Task: estimate the r2SCAN result for a defect pair of the N interstitial and a substitutional Sn atom (N_i–Sn_Si) in c-elemental silicon (total magnetization (μB): 1 for q = 0, 0 for q = -1, metastable minimum for q = 0) (remark: this method missed its lab check).
Answer: acceptor ionization energy (−/0) 0.77 eV and transition level ε(−/0) measured down from the CBM 0.00 eV

Q: What does HSE06 on r²SCAN geometries give for an excess Rb atom dissolved in porous OSG (SiCOH) at two methyl groups per three Si (energetically preferred site of each cell, arithmetic mean over cells) (remark: not checked against measurements; the glass is a bond-switching model; charge or spin leaves the guest in some cells; an electronic state is unsure)?
A: The transition level ε(0/+) measured from the VBM is 6.04 eV.

Q: What does HSE06 give for the Te_Se substitution with a neighbouring V_Se on the far side of free-standing 1L 2H-WSe2 (remark: such values missed their lab check)?
A: The acceptor ionization energy (−/0) is 1.70 eV, the transition level ε(−/0) measured down from the CBM is 0.38 eV and the defect level ε(0/-1) with respect to the vacuum level is -3.77 eV.

Task: estimate the r2SCAN result for a defect pair of the H interstitial and N incorporated on the O sublattice (H_i–N_O) in alpha-quartz silicon(IV) oxide [P3221] (total magnetization (μB): 1 for q = -1, 0 for q = -2, metastable minimum for q = -2) (remark: one charge is never the lowest (negative U); the pair isn't bound at some charges; this method missed its lab check).
Answer: transition level ε(2−/−) measured from the VBM 5.48 eV and transition level ε(2−/−) measured down from the CBM 1.12 eV

Q: What does r2SCAN give for a defect pair of La incorporated on the Hf sublattice and C incorporated on the O sublattice (La_Hf–C_O) in monoclinic hafnium dioxide [P21/c] (oxygen site having 3 hafnium neighbours, mean distance 2.08 Å, excess of spin-up over spin-down worth 1 μB at charge +2 and 2 μB at charge +1, charge +2 relaxed to a metastable form) (remark: it has rearranged away from the named sites; one charge is never the lowest (negative U); this method missed its lab check)?
A: The transition level ε(+/2+) measured from the VBM is 1.59 eV and the transition level ε(+/2+) measured down from the CBM is 2.99 eV.

Task: estimate the HSE06 result for a defect pair of a N monovacancy and Mn incorporated on the Ga sublattice (V_N–Mn_Ga) in wurtzite gallium mononitride [P63mc] (μ_tot(q = +3) = 4 μB, μ_tot(q = +2) = 3 μB).
Answer: transition level ε(2+/3+) measured from the VBM 0.40 eV and transition level ε(2+/3+) measured down from the CBM 2.81 eV

Q: What does HSE06 give for (OH2)_S in free-standing monolayer 2H-MoS2 (remark: the same atoms are lower as another defect; such values missed their lab check)?
A: The acceptor ionization energy (−/0) is 2.47 eV, the transition level ε(−/0) measured down from the CBM is -0.25 eV and the defect level ε(0/-1) with respect to the vacuum level is -3.91 eV.

Task: estimate the r²SCAN with HSE06 band edges result for the As interstitial (As_i) in 3C-gallium monophosphide (remark: a lower state may be missing; the guest may have taken a host atom's site).
Answer: transition level ε(0/+) measured from the VBM 0.60 eV and donor ionization energy (0/+) 1.66 eV

Q: What does DD-r²SCAN give for a tellurium divacancy (V_Te–V_Te) in sphalerite-type cadmium(II) telluride (lowest-energy configuration for each charge state) (remark: the pair may not be bound; not checked against measurements)?
A: The transition level ε(2+/4+) measured from the VBM is 0.41 eV, the pressure coefficient of ε(+4/+2) − EV is -192 meV/GPa and the pressure coefficient of EC − ε(+4/+2) is 275 meV/GPa.

Q: What does r2SCAN give for C on Si's site next to Mg on Si's site in 4H-SiC [P63mc] (on the hexagonal site of Si and the quasi-cubic site of Si, net spin 3 μB at charge +1 and 2 μB at charge 0) (remark: the spin is unsure; this method missed its lab check)?
A: The transition level ε(0/+) measured from the VBM is 0.04 eV and the donor ionization energy (0/+) is 2.57 eV.

Q: What does HSE06 give for Ir incorporated on the Ti sublattice (Ir_Ti) in lead zirconate titanate 50/50 [R3m] (remark: spin-orbit coupling matters here, and is left out; less sure for a partly filled d or f shell; a charge may not be stable; the host's gap is unsure)?
A: The transition level ε(2+/3+) measured from the VBM is 0.00 eV and the transition level ε(2+/3+) measured down from the CBM is 3.92 eV.

Q: What does HSE06 give for single K adatom on a freestanding 1T-HfSe2 monolayer (remark: a shallow level, mostly set by the cell's size; depends on the cell's size; such values missed their lab check)?
A: The transition level ε(0/+) measured from the VBM is 1.14 eV, the donor ionization energy (0/+) is 0.22 eV and the defect level ε(+1/0) with respect to the vacuum level is -5.00 eV.

Task: estimate the DD-RSH-CAM result for Cu incorporated on the Al sublattice (Cu_Al) in InAl3P4 [P-43m] (alloy with ordered site occupancies) (remark: less sure for a partly filled d or f shell; this method missed its lab check).
Answer: acceptor ionization energy (−/0) 0.36 eV, transition level ε(−/0) measured down from the CBM 2.19 eV, transition level ε(2−/−) measured from the VBM 1.86 eV and transition level ε(2−/−) measured down from the CBM 0.69 eV

Q: What does DD-PBE0 on r²SCAN geometries give for an added Zn atom in a-SiOCN (11% H) (energetically preferred site of each cell, arithmetic mean over cells) (remark: not checked against measurements; the glass is a bond-switching model)?
A: The transition level ε(0/2+) measured from the VBM is 2.66 eV.

Q: What does HSE06 give for Ba incorporated on the Bi sublattice (Ba_Bi) in rhombohedral bismuth triselenide [R-3m] (remark: spin-orbit coupling matters here, and is left out; a charge may not be stable; this method missed its lab check)?
A: The transition level ε(−/+) measured from the VBM is 0.08 eV and the transition level ε(−/+) measured down from the CBM is 0.76 eV.

Q: What does HSE06 give for a defect pair of the Li interstitial and Zn incorporated on the Ga sublattice (Li_i–Zn_Ga) in monoclinic gallia (lowest-energy configuration for each charge state) (remark: its two charges lie on unlike sites or axes; not checked against measurements)?
A: The transition level ε(0/+) measured from the VBM is 0.53 eV, the pressure coefficient of ε(+1/0) − EV is -2 meV/GPa and the pressure coefficient of EC − ε(+1/0) is 48 meV/GPa.

Q: What does DD-r²SCAN give for Cl on Se's site next to In on Zn's site in zinc-blende ZnSe [F-43m] (in its lowest form at each charge) (remark: the pair may not be bound; not checked against measurements)?
A: The transition level ε(0/2+) measured from the VBM is 1.78 eV, the pressure coefficient of ε(+2/0) − EV is -34 meV/GPa and the pressure coefficient of EC − ε(+2/0) is 104 meV/GPa.

Task: estimate the HISS result for Ti incorporated on the Al sublattice (Ti_Al) in wurtzite aluminium nitride (μ_tot(q = +1) = 0 μB, μ_tot(q = 0) = 1 μB) (remark: this method missed its lab check).
Answer: transition level ε(0/+) measured from the VBM 3.68 eV and donor ionization energy (0/+) 2.94 eV

Task: estimate the DD-r²SCAN result for Re incorporated on the Ti sublattice (Re_Ti) in antiferrodistortive strontium titanium oxide (μ_tot(q = +3) = 0 μB, μ_tot(q = +2) = 1 μB) (remark: depends on the cell's size; may include a distortion of the host itself).
Answer: transition level ε(2+/3+) measured from the VBM 2.21 eV and transition level ε(2+/3+) measured down from the CBM 1.55 eV

Q: What does HSE06 on r²SCAN geometries give for an extra Sn atom in amorphous SiO2 with one OH group to six Si (mean over cells' lowest sites) (remark: not checked against measurements; the glass is a bond-switching model)?
A: The transition level ε(0/2+) measured from the VBM is 3.57 eV.

Task: estimate the PBEsol on r²SCAN geometries result for a single interstitial Co atom in a-GeO2 (energetically preferred site of each cell, arithmetic mean over cells) (remark: not checked against measurements; a learned potential made the glass; inside a band).
Answer: transition level ε(2+/3+) measured from the VBM -0.06 eV

Task: estimate the dielectric-dependent range-separated hybrid r²SCAN result for an adatom of Sn on free-standing monolayer InSe (remark: such values missed their lab check).
Answer: transition level ε(+/2+) measured from the VBM 0.90 eV, transition level ε(+/2+) measured down from the CBM 2.28 eV, defect level ε(+2/+1) with respect to the vacuum level -6.04 eV, transition level ε(0/+) measured from the VBM 1.99 eV, donor ionization energy (0/+) 1.19 eV and defect level ε(+1/0) with respect to the vacuum level -4.96 eV

Q: What does r2SCAN give for Al on Sc's site next to F on O's site in cubic Sc2O3 [Ia-3] (in its lowest form at each charge) (remark: one charge would lose its carrier to a band; not checked against measurements)?
A: The acceptor ionization energy (−/0) is 4.55 eV, the pressure coefficient of ε(0/-1) − EV is 16 meV/GPa and the pressure coefficient of EC − ε(0/-1) is -8 meV/GPa.

Task: estimate the HSE06 result for a defect pair of C incorporated on the Si sublattice and Al incorporated on the Si sublattice (C_Si–Al_Si) in beta-trisilicon tetranitride [P63/m] (μ_tot(q = -2) = 1 μB, μ_tot(q = -3) = 0 μB) (remark: the pair isn't bound at some charges).
Answer: transition level ε(3−/2−) measured from the VBM 4.66 eV and transition level ε(3−/2−) measured down from the CBM 1.10 eV

Task: estimate the HSE06 result for Se incorporated on the O sublattice (Se_O) in m-zirconium oxide (oxygen site having 3 zirconium neighbours, mean distance 2.09 Å, excess of spin-up over spin-down worth 0 μB at charge +2 and 1 μB at charge +1, charge +2 relaxed to a metastable form) (remark: it has rearranged away from the named sites; one charge is never the lowest (negative U)).
Answer: transition level ε(+/2+) measured from the VBM 2.74 eV and transition level ε(+/2+) measured down from the CBM 2.55 eV

Q: What does G0W0 from r²SCAN + r²SCAN+rVV10 relaxation energies give for Hf on Mg's site in MgZnSe2 [P-4m2] (an ordered alloy) (remark: spin-orbit coupling matters here, and is left out; less sure for a partly filled d or f shell; the host's gap may be too narrow; not converged with the cell's size; not checked against measurements)?
A: The transition level ε(+/2+) measured from the VBM is 2.37 eV and the transition level ε(0/+) measured from the VBM is 3.00 eV.

Q: What does r2SCAN give for C incorporated on the Al sublattice (C_Al) in α-aluminium oxide (total magnetization (μB): 0 for q = -1, 1 for q = -2, metastable minimum for q = -1) (remark: it has rearranged away from the named sites; one charge is never the lowest (negative U); this method missed its lab check)?
A: The transition level ε(2−/−) measured from the VBM is 4.61 eV and the transition level ε(2−/−) measured down from the CBM is 2.54 eV.

Task: estimate the HSE06 result for the Cr interstitial (Cr_i) in B-niobia (remark: a lower state may be missing; less sure for a partly filled d or f shell; the host's gap is unsure; this method missed its lab check).
Answer: transition level ε(4+/5+) measured from the VBM 0.90 eV, transition level ε(4+/5+) measured down from the CBM 3.18 eV, transition level ε(3+/4+) measured from the VBM 1.34 eV, transition level ε(3+/4+) measured down from the CBM 2.75 eV, transition level ε(0/+) measured from the VBM 4.06 eV and donor ionization energy (0/+) 0.02 eV

Q: What does r2SCAN give for a defect pair of an As monovacancy and Zn incorporated on the Ga sublattice (V_As–Zn_Ga) in zinc-blende gallium monoarsenide (total magnetization (μB): 0 for q = 0, 1 for q = -1, metastable minimum for q = 0) (remark: one charge is never the lowest (negative U); this method missed its lab check)?
A: The acceptor ionization energy (−/0) is 0.81 eV and the transition level ε(−/0) measured down from the CBM is 0.14 eV.

Q: What does G0W0 from r²SCAN + r²SCAN+rVV10 relaxation energies give for Ce incorporated on the In sublattice (Ce_In) in zinc-blende indium monophosphide [F-43m] (remark: less sure for a partly filled d or f shell; a doubtful quasiparticle; not converged with the cell's size; not checked against measurements)?
A: The transition level ε(0/+) measured from the VBM is 0.39 eV.

Q: What does HSE06 give for a defect pair of Ti incorporated on the Hf sublattice and F incorporated on the O sublattice (Ti_Hf–F_O) in hafnium zirconate [Pc] (chemically ordered alloy, most stable configuration at every charge state) (remark: not checked against measurements)?
A: The acceptor ionization energy (−/0) is 4.84 eV, the pressure coefficient of ε(0/-1) − EV is 22 meV/GPa and the pressure coefficient of EC − ε(0/-1) is -11 meV/GPa.

Task: estimate the DD-RSH-CAM result for Zn incorporated on the C sublattice (Zn_C) in silicon carbodiimide nitride [Aea2].
Answer: transition level ε(2−/−) measured from the VBM 4.17 eV and transition level ε(2−/−) measured down from the CBM 3.29 eV